r2SCAN+rVV10 run on OH-terminated amorphous InGaZnO4 (6.9 OH nm⁻²), band of the bend of OH bonded to Ga and In (the lower in wavenumber of 2 such; one mode per cell) at the reacting site after the step O-GaMe2* + H2O → O-GaMe(OH)* + CH4 (earlier: GaMe3 binds at O-H and loses Me as CH4), 1.2 nm² cell (remark: such values missed their lab check in r2SCAN+rVV10; one small patch, and a learned potential made the glass; the product may have lower forms) finished: ω_harm = 776 cm-1, harmonic wavenumber ν̃ of the deuterated analogue (D instead of H) = 569 cm-1
RPBE//rev-vdW-DF2 run on Si2H6 on the Si-terminated (110) surface of Mo3Si precovered with 5.9 I/nm², 1.35 nm² cell (remark: the same calculation in rev-vdW-DF2 missed its lab check on clean surfaces; it may split as it lands) finished: energy of adsorption (negative = exothermic) = 0.15 eV
DFT (PBEsol) run on rutile TiO2 with 1 In for Ti and 1 Cl for O in 16 formula units, lowest arrangement found, stress-free, space group Cm, the ideal rutile cell's axes a ≤ b (remark: not checked against measurements; the rutile cell can't hold a distortion that may lower it) finished: lattice parameter a = 4.645 Å, unit cell parameter b = 4.684 Å, unit-cell dimension c = 2.975 Å, V_cell/Z = 32.34 Å^3, largest departure of a unit-cell angle from 90° = 2.0 deg
rev-vdW-DF2 run on surface step Rh(chd)* + O* → Rh(cyclo[CH2CHCHCHCHCH])* + OH* on the Rh(100) surface, chd: 1,3-cyclohexadiene (remark: this method puts whole depositions too far uphill; a bond is so stretched that an adsorbate may be little more than its pieces) finished: energy of reaction with all species adsorbed separately = -0.60 eV
HSE06 on r2SCAN geometries run on amorphous In-Ga-Zn-O (In:Ga:Zn = 1:3:6), O atom (bonded to 1 Ga and 3 Zn; 3.66 Å from the defect) at an O vacancy (charge +2; the missing O was bonded to 1 Ga and 3 Zn; nearest metals Zn at 2.2 Å, Ga at 2.3 Å, Zn at 2.5 Å, Zn at 2.6 Å and Ga at 3.1 Å) (remark: such values missed their lab check; a learned potential made the glass; includes a lasting rearrangement of the glass; the sign means little, as η is near 1) finished: nuclear quadrupole coupling constant C_Q of ¹⁷O = -2.78 MHz
r2SCAN+rVV10 run on one Cs atom on free-standing monolayer GaS with one S vacancy in the upper face, where it lands from above (remark: this method missed its lab check) finished: signed height from the midplane of the layer, positive above = 4.59 Å
HSE06+D3(BJ)//r2SCAN+rVV10 run on Mn6 cluster on freestanding monolayer MoS2 with one in 16 top S atoms missing, lowest form found, unreacted with the surface (remark: the same calculation in r2SCAN+rVV10 missed its lab check) finished: cohesive energy per atom of the adsorbed cluster, including its bonding to the surface, vs. free atoms (positive = bound) = 2.11 eV
DD-PBE0 on HSE06 geometries run on rutile tin dioxide, In_Sn–In_Sn, charge -1, spin 1/2, about Cs symmetry, nucleus: In with 6 O at 2.09 to 2.25 Å, part of the defect, 2.25 Å from the atom with the most spin finished: ¹¹⁵In nuclear quadrupole coupling constant = 146 MHz, Voronoi spin population of the atom = -0.004 electrons